{"formula": "NiCu2Y6Mg3", "sg": "Cmmm, No. 65", "xc": "PET-OMat-S (machine-learned potential)", "remark": "without LO-TO splitting", "highest Γ-point phonon frequency [cm-1]": 230}